Task: estimate the rSCAN result for Ge3SnSi4 (Cm) (remark: doubtful: it includes the strain energy of another functional's geometry).
Answer: energy of mixing from Ge3Si5 and Ge3Sn5 in the I-42m structure 32.80 meV/atom